First-principles data

When MgAl2GeN4 [I-42m] ((100) biaxial strain, ε = -1.5%) is calculated with HSE06+BSE, the refractive index at 589 nm including excitonic effects is 2.284.